First-principles data

tetragonal SiWO5 (I4mm, No. 107) was studied in PET-OMAD-S+D3(BJ) (machine-learned potential), where its lowest optical phonon at the zone centre (negative if imaginary) equals -194.5 cm⁻¹.
Within DFT-PBE, orthorhombic Na6Cl5Br (Cmmm, No. 65) (under biaxial strain of -1% in the (010) plane) is found to have a lattice constant a of 5.694 Å, a lattice constant b of 17.31 Å, a lattice constant c of 5.690 Å, a density of 2.340 g/cm³, a mean distance to the nearest neighbour of 2.830 Å and a shortest distance from Na to its first shell of neighbours of 2.800 Å.
Within DFT-r2SCAN, ScInN2 (Pmn21) (+2.4% uniaxial strain along [001], other dimensions held) (remark: without LO-TO splitting) is found to have a highest zone-center phonon of 612 cm-1.
ScB4As5 (R3m) was studied in DFT-r2SCAN, where its density of states within about 0.2 eV of the Fermi level equals 0.347 states/eV per atom.
Within DFT-PBEsol, tetragonal InSe (I4/mcm, No. 140) is found to have a volume of 26.5 Å³/atom.
orthorhombic Cs4Sn3S3 (Fmm2, No. 42) was studied in SCAN (remark: doubtful), where its density of states within about 0.2 eV of the Fermi level equals 0.305 states/eV per atom.
cuprite-type Ag2O (shear strain of +1.2% between the [001] and [110] directions) was studied in MACE-MPA-0+D3(BJ) (machine-learned potential), where its energy relative to the unstrained cell equals -0.006 meV/atom and its shear stress equals -0.004 GPa.
Within HSEsol, hexagonal TiSiC2 (P6_3mc, No. 186) is found to have a calculated band gap of 1.62 eV.